formula & space group & method & refractive index at 589 nm (perpendicular to the bc plane) & refractive index at 589 nm (along b) & refractive index at 589 nm (along c) \\
\hline
HgBeTe2 & Cm & r2SCAN+rVV10 shifted to the HSE06 gap & 3.48 & 3.51 & 3.77 \\